According to rev-vdW-DF2, SiO₂(101)-supported Mo_2 (α-cristobalite phase, 2.4 –OSiMe3 and 2.4 –OH per nm² of surface) (most stable structure located, not reacted with the substrate) (remark: the same calculation in r2SCAN+rVV10 missed its lab check; may include a change of the surface itself; an atom lies within the surface; rests on an intact structure that is metastable against reacting with the surface) has a ΔE per atom relative to bulk metal of 4.13 eV and an E_bind per atom, free-atom reference (positive = stable) of 2.63 eV.
According to PBEsol, a 5-atom Ru nanocluster on the CH₃-capped Si(111) surface, one CH₃ per top Si atom (most stable structure located, not reacted with the substrate) (remark: the same calculation in r2SCAN+rVV10 missed its lab check) has a ΔE per atom relative to bulk metal of 3.45 eV and an E_bind per atom, free-atom reference (positive = stable) of 4.32 eV.
At the PBEsol level, W6 cluster on defective freestanding 1L-MoS₂, with 1 of every 16 top-face S atoms missing (most stable structure located, not reacted with the substrate) (remark: the same calculation in r2SCAN+rVV10 missed its lab check) shows a ΔE per atom relative to bulk metal of 2.67 eV and an E_bind per atom, free-atom reference (positive = stable) of 6.47 eV.
At the rev-vdW-DF2 level, Ni_3 on clean monoclinic HfO₂(1̄11) (most stable structure located, not reacted with the substrate) (remark: the same calculation in r2SCAN+rVV10 missed its lab check) shows a ΔE per atom relative to bulk metal of 1.81 eV.